Compound & Symmetry & Method & net magnetization [μB/atom] \\
\hline
Ca$_{2}$(O$_{2}$)F$_{2}$ & No. 12 & r2SCAN+rVV10 & 0.00 \\